Computed values

compound; functional; remark; result
surface reaction TaNI(ads) → TaI(ads) + N(ads) on ε-TaN(10-11) with N termination; harmonic transition-state theory on rev-vdW-DF2; "this method missed its lab check on barriers; the saddle has no imaginary mode on a rigid slab"; "lg(k_fwd/s⁻¹) at 200 °C -1.6; lg(k_fwd/s⁻¹) at 300 °C 0.9; lg(k_fwd/s⁻¹) at 400 °C 2.7; base-10 logarithm of the per-site reverse rate constant in s⁻¹ at 300 °C and unit coverages 9.0"
H loss from cyclic CH2CH2CH2CH2CH2CH2* to cyclic CH2CH2CH2CH2CH2CH* and adsorbed H on Al-terminated RuAl(100); harmonic transition-state theory on r²SCAN+rVV10//rev-vdW-DF2; the same calculation in rev-vdW-DF2 missed its lab check on barriers; "lg(k_fwd/s⁻¹) at 200 °C -1.6; lg(k_fwd/s⁻¹) at 300 °C 0.8; lg(k_fwd/s⁻¹) at 400 °C 2.5; base-10 logarithm of the per-site reverse rate constant in s⁻¹ at 300 °C and unit coverages 3.3; reactive sticking coefficient at 300 °C (log10) -10.7"
*MoO2I2 → *MoOI2 + *O over Mo(321); harmonic transition-state theory on RPBE//rev-vdW-DF2; "it probably has a faster way to split; further bonds break past the saddle"; "lg(k_fwd/s⁻¹) at 200 °C 11.6; lg(k_fwd/s⁻¹) at 300 °C 11.8; lg(k_fwd/s⁻¹) at 400 °C 11.9; reactive sticking coefficient at 300 °C (log10) 0.0"
reaction Ni(Cp)* + H* → Ni* + CpH* on Si-terminated NiSi2(111); harmonic transition-state theory on optB88-vdW//rev-vdW-DF2; "the same calculation in rev-vdW-DF2 missed its lab check on barriers; the saddle is only one stage's, and another may be higher; DFT didn't follow the whole path"; "log10 of the forward rate constant in s⁻¹ at 200 °C, per site at unit coverages -2.9; log10 of the forward rate constant in s⁻¹ at 300 °C, per site at unit coverages -0.3; log10 of the forward rate constant in s⁻¹ at 400 °C, per site at unit coverages 1.5; base-10 logarithm of the per-site reverse rate constant in s⁻¹ at 300 °C and unit coverages 0.9"